We ran LDA (VWN) on Ti₂WB₆ [R3̄m, No. 166] and found that its density of states within about 0.2 eV of the Fermi level is 0.268 states/eV per atom.